Simulation summary

| Crystal | Space group | System | Theory | Remark | Substitution energy [eV] |
|---|---|---|---|---|---|
| NiMn | P4/mmm | Hg substituting for Ni, 1 in 18 | GGA-PBEsol | doubtful | 5.28 |